Calculated properties

According to MACE-MPA-0 (machine-learned potential), boron antimonide (P6₃/mmc) (remark: doubtful: it includes the strain energy of another functional's geometry) has a formation energy of 0.72 eV per atom.